DFT results

When anti-CdI2-type dititanium oxide (+1% uniaxial deformation along [1-100]) is calculated with DFT-LDA, the volume per atom is 11.6 Å^3/atom.